Simulation summary

At the r2SCAN level, La4RuPd3 (space group Pmm2) shows a nearest-neighbour bond length d(La–Ru) of 2.46 Å, a d_NN(Pd–Pd) of 2.94 Å and a nearest-neighbour bond length d(La–Pd) of 3.03 Å.

According to r2SCAN, Pd4CuSb (space group Cmmm) has a stiffness matrix element C11 of 237 GPa, a stiffness matrix element C12 of 154 GPa, a stiffness matrix element C13 of 82.3 GPa, a stiffness matrix element C22 of 179 GPa, a stiffness matrix element C23 of 154 GPa and a stiffness matrix element C33 of 240 GPa.

At the r2SCAN level, Sc2Pt9Bi (space group P4/mmm) shows a reflectance at 450 nm of 62 %, a reflectance at 550 nm of 59 %, a reflectance at 633 nm of 57 % and a reflectance at 650 nm of 56 %.

According to r2SCAN, Sr3CaSb2O9 (space group P2_1/c) has an energy above the hull (EAH) of 0.0 meV per atom, a cohesive energy of 5.12 eV per atom, a density ρ of 5.59 g/cm³ and a ΔH_f (incl. SOC) of -2.576 eV per atom.

At the r2SCAN+U level, Ba2Co(AsO4)2 (space group P-1) shows a stiffness matrix element C24 of 7.0 GPa, a stiffness matrix element C25 of 0.1 GPa, a stiffness matrix element C26 of -6.4 GPa, a stiffness matrix element C34 of 15.9 GPa, a stiffness matrix element C35 of -3.4 GPa and a stiffness matrix element C36 of -2.6 GPa.

At the r2SCAN level, Ni5Ga2Ge (space group I4/mmm) shows a small-sphere absorption in water over the 400–700 nm range of 22 μm²/μm³ and a small-sphere absorption in water over the 700–1350 nm range of 3.9 μm²/μm³.

According to r2SCAN, YTi4N6 (space group Cmcm) has a real part of the dielectric function at 633 nm of 10 and an imaginary relative permittivity (2nk) at 633 nm of 2.3.

According to r2SCAN, Pd8AuSi2 (space group Immm) has a reflectance at 450 nm of 55 %, a reflectance at 550 nm of 61 %, a reflectance at 633 nm of 65 % and a reflectance at 650 nm of 65 %.

At the r2SCAN level, CuAu5Zn8 (space group I-4) shows a ΔE_f of -0.11 eV per atom.

At the r2SCAN+rVV10 level, Rb2NaNpCl6 (space group P2_1/c) shows a b-axis hole effective mass of 40 m₀.

At the r2SCAN level, SrMg4Ir2 (space group P4_2/mnm) shows a stiffness matrix element C11 of 88.9 GPa, a stiffness matrix element C12 of 55.8 GPa, a stiffness matrix element C13 of 55.3 GPa, a stiffness matrix element C33 of 118 GPa, a stiffness matrix element C44 of 42.4 GPa and a stiffness matrix element C66 of 29.4 GPa.

According to r2SCAN, KPb2IO6 (space group P21/c) has a density of states effective mass for electrons of 2.8 m₀, an effective DOS N_c (T = 300 K) of 1.2e+20 cm⁻³, an energy distance from the lowest conduction band to the next of 0.00 eV, a m_h of 5.1 m₀, a hole density-of-states effective mass of 9.9 m₀ and a hole effective density of states (Nv) at 300 K of 7.8e+20 cm⁻³.

At the r2SCAN+rVV10 shifted to the HSE06 gap level, Cs2Sm2ZrS6 (space group C2/m) (remark: 4f levels left out) shows a direct-transition absorption onset at α = 1 × 10⁴ cm⁻¹ of 3.38 eV, a theoretical E_onset − E_g of 0.57 eV, a direct-transition absorption onset at α = 10 × 10⁴ cm⁻¹ of 3.55 eV, an α at 589 nm (direct transitions only) of 0.00 per μm and a theoretical maximum power conversion efficiency of a 0.5 μm thick solar cell from direct absorption of 1.7 %.

According to r2SCAN, FeRh5Ga6 (space group Immm) has a ħω_p of 3.27 eV, a root-mean-square Fermi velocity of 5.06 ×10⁵ m/s, a resistivity–mean free path product (ρλ) of 25.1 ×10⁻¹⁶ Ω m², an ω_p,min of 3.03 eV, a plasma frequency along the direction where it is highest of 3.55 eV and a resistivity scaling figure of merit ρλ for the best axis of 21.9 ×10⁻¹⁶ Ω m².

At the r2SCAN+rVV10 level, BaYMnTe4 (space group P2_1/m) shows a mean energy of the filled tellurium 5s states measured from the valence band edge of -10.98 eV, an occupation n_5p per Te atom of 4.8 and a mean energy of the filled tellurium 5p states measured from the valence band edge of -2.56 eV.

At the r2SCAN level, MgPt6Sb (space group P4/mmm) shows an average Mg Bader charge of 1.66 e, an average Pt Bader charge of -0.46 e and an average Sb Bader charge of 1.09 e.

At the r2SCAN shifted to the HSE06 gap level, La6TcO12 (space group R-3) shows a theoretical E_onset − E_g of 0.08 eV, a direct-transition absorption onset at α = 10 × 10⁴ cm⁻¹ of 3.44 eV, an α at 589 nm (direct transitions only) of 0.00 per μm and a theoretical maximum power conversion efficiency of a 0.5 μm thick solar cell from direct absorption of 8.7 %.

At the r2SCAN+U level, K2Np2O7 (space group Imma) shows a cell volume per atom of 16.6 Å3/atom.

According to r2SCAN+rVV10, AuNb2Se6 (space group C2/m) has a mean Au Bader volume of 21.5 Å³, a mean Nb Bader volume of 13.1 Å³ and a mean Se Bader volume of 26.0 Å³.

At the r2SCAN+rVV10 level, zinc indium sulfide (ZnIn2S4) (space group P2/m) shows a ΔE_f of -0.82 eV per atom.

According to r2SCAN+U+rVV10, MgNi3F8 (space group R-3m) has a bulk-to-shear modulus ratio of 1.69, a longitudinal sound velocity v_L of 4.83 km s⁻¹, a transverse speed of sound of 2.78 km s⁻¹, a v_m of 3.08 km s⁻¹, a Debye temperature of 411 K and a theoretical minimum κ_L of 1.2 W/m·K.

According to r2SCAN+U+rVV10, Ni3Ge2O5(OH)4 (space group P31m) has a site-resolved magnetic moment (Ni) of 1.71 Bohr magnetons.

According to r2SCAN, Mg2IrAg (space group Fm-3m) has a lightness (L*) of 85, a CIE a* of 1, a yellowness (b*) of 10 and a chroma in the CIE L*a*b* colour space of 10.

According to r2SCAN, BaMgCu (space group I4/mmm) has a Ba 5d partial density of states at the Fermi level per eV per Ba atom of 1.31 and a Cu 3d partial density of states at the Fermi level per eV per Cu atom of 0.066.